Calculated properties

WLu5YO12 in P1 by DFT (PBEsol) => theoretical band-gap energy 2.73 eV
Cd2OSe in P3m1, under 1 GPa by DFT (PBEsol) => volume 21.2 Å³/atom